Simulation summary

According to PBEsol on HSE06 geometries, the Al–Ge complex (AlSi–GeSi) in quartz (SiO2) (P3_221) (charge 0, spin 1/2, about C1 symmetry, nucleus: O with 1 Si at 1.59 Å and 1 Al at 1.69 Å, 2.72 Å from the atom with the most spin) (remark: HSE06, which gave the structure, may spread the hole too far) has an isotropic ¹⁷O HFCC of -2.33 MHz, an anisotropic ¹⁷O hyperfine coupling constant b (A∥ = a + 2b) of -15.7 MHz, an eQV_zz/h at the ¹⁷O nucleus of -2.90 MHz and a Voronoi spin population of the atom of 0.102 electrons.
According to DD-PBE0 on HSE06 geometries, Cu on Hf's site in monoclinic HfO2 (P21/c) (charge -1, spin 1, about C1 symmetry, nucleus: O with 3 Hf at 2.11 to 2.21 Å and 1 Cu at 2.31 Å, 2.31 Å from the atom with the most spin) (remark: the ground state is unsure) has an isotropic ¹⁷O HFCC of -11.6 MHz, an anisotropic ¹⁷O hyperfine coupling constant b (A∥ = a + 2b) of -5.49 MHz, an eQV_zz/h at the ¹⁷O nucleus of -1.34 MHz and a Voronoi spin population of the atom of 0.059 electrons.